Within rev-vdW-DF2, the band of the O-H stretch of weakly hydrogen-bonded OH bonded to Si (the higher in wavenumber of 2 such; one mode per cell) at the reacting site before the step O-HfBr3* + H → O-HfBr2* + HBr (earlier: HfBr4 binds at O-H and loses Br as HBr) on SiO2(101) (α-cristobalite, 4.9 single silanols/nm²) (slab model with a cell area of 1.6 nm²) (remark: such values missed their lab check in r2SCAN+rVV10) is found to have a harmonic wavenumber of 3619 cm-1.
Within r²SCAN+rVV10, the band of the symmetric N-C stretch of CH3 bonded to N (one mode per cell) at the reacting site after the step SiMe3(NMe2) → SiMe3* + NMe2* on bare Rh(111) (1.0 nm² cell) (remark: such values missed their lab check in r2SCAN+rVV10; the product may have lower forms) is found to have a harmonic wavenumber of 918 cm-1 and a harmonic wavenumber with D in place of H of 801 cm-1.
Within PBEsol at r²SCAN's lattice, the As–B complex (AsGa–BGa) in gallium arsenide (charge +2, Cs symmetry, local vibrational mode: the highest of 3) is found to have a harmonic wavenumber (64-site cell, one k-point) of 536 cm-1.
The band of the wag of NH2 bonded to Ga (mixed with the rock of NH2 bonded to Ga; the higher in wavenumber of 2 such; one mode per cell) at the reacting site after the step N-H* + HfCl4 → N-HfCl3* + HCl on GaN(10-10) fully covered with Ga–NH2 and N–H groups (one adsorbate per top-layer Ga or N) (slab model with a cell area of 1.0 nm²) was studied in rev-vdW-DF2 (remark: the product may have lower forms), where its harmonic wavenumber equals 741 cm-1.
Within PBEsol, the band of the O-H stretch of OH bonded to two Al (one mode per cell) at the reacting site after the step O-SiMe3* + TiCl4 → O-TiCl3* + SiMe3Cl (earlier: SiMe3(NMe2) binds at O-H and loses NMe2 as HNMe2) on (0001)-oriented α-Al2O3 with a hydroxylated surface (15.3 bridging OH sites/nm²) (slab model with a cell area of 1.4 nm²) (remark: such values missed their lab check in r2SCAN+rVV10; the product may have lower forms) is found to have a harmonic wavenumber of 3738 cm-1.
Within r²SCAN+rVV10, the band of the Mo-O stretch of O bonded to C and three Mo (mixed with the skeletal bend at Mo bonded to 10 Mo and O; the lower in wavenumber of 2 such; one mode per cell) at the reacting site before the step OMe* → O* + CH3* (earlier: OMe is adsorbed alone) on pristine Mo(110) (slab model with a cell area of 1.1 nm²) (remark: such values missed their lab check in r2SCAN+rVV10) is found to have a harmonic wavenumber of 323 cm-1 and a harmonic wavenumber with D in place of H of 309 cm-1.
The C–Si complex (CO–SiHf) in ferroelectric orthorhombic hafnium oxide (charge +4, at a 4-fold site of O, C1 symmetry, local vibrational mode: the 2nd highest of 5, mainly a stretch of O-C) was studied in RPBE at r²SCAN's lattice (remark: its lab check passed, but had no case like this), where its harmonic wavenumber equals 1394 cm-1.
The band of the bend of OH bonded to Ga (one mode per cell) at the reacting site before the step O-H* + O-Si(SiCl3)Cl2* → (O)2Si(SiCl3)Cl* + HCl (earlier: Si2Cl6 binds at O-H and loses Cl as HCl; SiCl3 = trichlorosilyl) on a-InGaZnO4 (6.9 OH/nm²) (slab model with a cell area of 1.2 nm²) was studied in PBEsol (remark: such values missed their lab check in r2SCAN+rVV10; one small patch, and a learned potential made the glass), where its harmonic wavenumber equals 835 cm-1.
Within rev-vdW-DF2, the band of the Mo-N stretch of N bonded to C and Mo (mixed with the C-N stretch of N bonded to C and Mo; bend of NH bonded to Mo and Si; one mode per cell) at the reacting site after the step N-H* + Mo(NtBu)2(NMe2)2 → N-Mo(NtBu)2(NMe2)* + HNMe2 on β-Si3N4(0001) (NH2: 6.0 nm⁻², NH: 6.0 nm⁻²) (slab model with a cell area of 1.5 nm²) (remark: such values missed their lab check in r2SCAN+rVV10; the product may have lower forms) is found to have a harmonic wavenumber of 1077 cm-1.
Within PBEsol at r²SCAN's lattice, B on Si's site next to interstitial H in 3C-SiC [F-43m] (3C polytype, charge 0, C3v symmetry, local vibrational mode: the 2nd highest of 2, in a phonon gap) (remark: its lab check passed, but had no case like this) is found to have a harmonic wavenumber of 653 cm-1.
Be on Al's site next to a vacancy of As in zinc-blende AlAs [F-43m] (charge -1, Cs symmetry, local vibrational mode: the highest of 3) was studied in PBEsol at r²SCAN's lattice, where its harmonic wavenumber (64-site cell, one k-point) equals 560 cm-1.
The band of the antisymmetric N-C stretch of CH3 bonded to N (mixed with the rock of CH3 bonded to N; the lower in wavenumber of 2 such; one mode per cell) at the reacting site after the step Hf(NMe2)4 → Hf(NMe2)3* + NMe2* on Ru(0001)-(2×2)-O (hcp hollow, 1/4 ML) (slab model with a cell area of 1.0 nm²) was studied in r²SCAN+rVV10 (remark: such values missed their lab check in r2SCAN+rVV10; the product may have lower forms), where its harmonic wavenumber equals 1034 cm-1.
Within RPBE at r²SCAN's lattice, a P-on-In antisite defect (PIn) in indium phosphide (charge +1, Td symmetry, local vibrational mode: the 2nd highest of 4, mostly of atoms other than the defect's P, 3-fold degenerate, in a phonon gap) (remark: its lab check passed, but had no case like this; the structure changed as it relaxed; the cell may be too small) is found to have a harmonic wavenumber (64-site cell, one k-point) of 278 cm-1.
Within HSE06 at r²SCAN's lattice, the H–O complex (H_i–O_i) in hexagonal lanthanum oxide (charge -1, at a 6-fold site of O, C2h symmetry, local vibrational mode: the 3rd highest of 5) (remark: the structure may be metastable in r2SCAN) is found to have a harmonic wavenumber (70-site cell, one k-point) of 1058 cm-1.
Within PBEsol, the band of the bend of GeH bonded to Ge and two Si (2 modes per cell) at the reacting site after the step SiH2* → SiH* + H* (bridging neighbouring atoms of two dimers in one row (Ge and Ge)) on otherwise clean Si(001)-2×1, with its top layer of Ge (slab model with a cell area of 2.4 nm²) (remark: the product may have lower forms) is found to have a harmonic wavenumber (intensity-weighted mean) of 538 cm-1.
The band of the bend of CH bonded to two C and Ru (mixed with the C-C stretch of CH bonded to two C and Ru; the 4th highest in wavenumber of 6 such; 2 modes per cell) at the reacting site after the step RuCp2 → Ru(C5H5)* + C5H5* on pristine Cu(111) (slab model with a cell area of 0.9 nm²) was studied in r²SCAN+rVV10 (remark: such values missed their lab check in r2SCAN+rVV10; the product may have lower forms), where its harmonic wavenumber (intensity-weighted mean) equals 1004 cm-1 and its harmonic wavenumber with D in place of H equals 772 cm-1.
The Ga–O complex (Ga_Ge–O_i) in germanium (at the measured lattice, charge -1, C1 but nearly Cs symmetry, local vibrational mode: the 2nd highest of 2) was studied in RPBE, where its harmonic wavenumber (64-site cell, one k-point) equals 440 cm-1.
The F–Ti complex (FO–TiHf) in tetragonal hafnium silicate [I41/amd, #141] (charge -1, Cs symmetry, local vibrational mode: the only one, mainly a stretch of Si-F, in a phonon gap) was studied in PBEsol at r²SCAN's lattice (remark: its lab check passed, but had no case like this), where its harmonic wavenumber equals 736 cm-1.
The band of the Al-N stretch of NH2 bonded to Al (mixed with the motion of the slab's own bonds; rock of NH2 bonded to Al; 5 modes per cell) at the reacting site after the step N-H* + HfCl4 → N-HfCl3* + HCl on AlN(10-10) fully covered with Al–NH2 and N–H groups (one adsorbate per top-layer Al or N) (slab model with a cell area of 0.9 nm²) was studied in rev-vdW-DF2 (remark: the product may have lower forms), where its harmonic wavenumber (intensity-weighted mean) equals 722 cm-1.
The Sn–H complex (Sn_In–H_i) in CuAu-type In0.5Ga0.5As (In and Ga in alternate (001) planes (the real alloy is mostly random), charge 0, Cs symmetry, local vibrational mode: the 2nd highest of 3, a bend or wag of H across its bond to Sn) was studied in r2SCAN, where its harmonic wavenumber equals 748 cm-1, its harmonic wavenumber (64-site cell, one k-point) equals 756 cm-1 and its harmonic wavenumber (D in place of the defect's H) equals 532 cm-1.
Within r2SCAN, the Sb–O complex (Sb_Si–O_i) in zinc-blende Si0.5Ge0.5 (an ordered alloy, charge -1, Cs symmetry, local vibrational mode: the 5th highest of 8, mostly of atoms other than the defect's O) is found to have a harmonic wavenumber of 428 cm-1.
Within r2SCAN, the Ca–Si complex (CaGa–SiGa) in beta-gallium oxide [C2/m, #12] (charge 0, at a 6-fold site of Ga and a 4-fold site of Ga, C1 symmetry, local vibrational mode: the 2nd highest of 4) (remark: its lab check passed, but had no case like this) is found to have a harmonic wavenumber of 898 cm-1, a harmonic wavenumber (³⁰Si in place of ²⁸Si at the defect's Si) of 887 cm-1 and a harmonic wavenumber (¹⁸O in place of ¹⁶O at an O 1.65 Å from the defect's Si) of 882 cm-1.
The band of the symmetric Al-Si stretch of Si bonded to three Al and two C (mixed with the motion of the slab's own bonds; one mode per cell) at the reacting site after the step SiMe3* → SiMe2* + Me* (earlier: SiMe3(NMe2) dissociates at its bond to NMe2) on pristine Al(111) (slab model with a cell area of 1.1 nm²) was studied in PBEsol (remark: such values missed their lab check in r2SCAN+rVV10; the product may have lower forms), where its harmonic wavenumber equals 291 cm-1.